Calculated properties

| Compound | Space group | Case | Method | Remark | Substitution energy E<sub>sub</sub> [eV] |
|---|---|---|---|---|---|
| Ag<sub>2</sub>In<sub>2</sub>SiS<sub>6</sub> | #9 | Al-for-Si substitution (Al<sub>Si</sub>), substitution level 1/4 | SG4 | doubtful: it includes the strain energy of another functional's geometry | 0.5 |
| Ti4Si2CN | P-3m1 | Ga substituting for Si, 1 in 8 | DFT-r2SCAN | - | -0.1 |
| CuBS2 | I-42d | Hg substituting for Cu, 1 in 8 | PET-OMat-S (machine-learned potential) | - | 2.4 |
| beta-MoGe2 | I4/mmm | As substituting for Ge, 1 in 18 | GAM | doubtful: it includes the strain energy of another functional's geometry | 0.7 |
| Zr4S2Se5Te | P3m1 | As substituting for S (site 1 of 2), 1 in 6 | N12 | doubtful: it includes the strain energy of another functional's geometry | 2.3 |
| Cu3Sn | P63/mmc | Pb substituting for Cu, 1 in 18 | SevenNet-l3i5 (machine-learned potential) | - | 1.4 |
| ZrTiTa<sub>2</sub>Si<sub>8</sub> | #25 | Hf-for-Ta substitution (Hf<sub>Ta</sub>) (site 2 of 2), substitution level 1/8 | DFT-r2SCAN | - | -0.9 |
| Fr<sub>2</sub>CdSe<sub>2</sub> | #72 | Ga-for-Cd substitution (Ga<sub>Cd</sub>), substitution level 1/6 | DFT-PBEsol | - | 0.8 |
| L10 VIr | #123 | Nb-for-Ir substitution (Nb<sub>Ir</sub>), substitution level 1/16 | DFT (LDA) | doubtful: it includes the strain energy of another functional's geometry | 1.1 |
| RuSi<sub>4</sub>P<sub>4</sub> | #1 | Sn-for-Si substitution (Sn<sub>Si</sub>) (site 2 of 4), substitution level 1/16 | MS-PBEl | doubtful: it includes the strain energy of another functional's geometry | 0.9 |
| As<sub>2</sub>SSe<sub>2</sub> | #2 | Pb-for-As substitution (Pb<sub>As</sub>) (next to 3 Se), substitution level 1/12 | HSE06+D3(BJ) | doubtful: it includes the strain energy of another functional's geometry | -0.1 |
| MgZn3S4 | I-42m | Se substituting for S, 1 in 16 | DFT-HSE06 | doubtful: it includes the strain energy of another functional's geometry | 0.2 |
| LaYSbO2 | I4mm | C substituting for O, 1 in 10 | DFT-r2SCAN | - | 9.1 |
| A-type yttrium sesquioxide | #164 | Cd-for-Y substitution (Cd<sub>Y</sub>), substitution level 1/18 | DFT-r2SCAN | - | 8.5 |
| HfTaSn<sub>2</sub>S<sub>8</sub> | #12 | Ge-for-Sn substitution (Ge<sub>Sn</sub>), substitution level 1/4 | rVV10 | - | 0.5 |
| Ca<sub>2</sub>Pd<sub>4</sub>Ge<sub>3</sub>Si | #21 | Hf-for-Ca substitution (Hf<sub>Ca</sub>), substitution level 1/6 | DFT-r2SCAN | doubtful | 1.4 |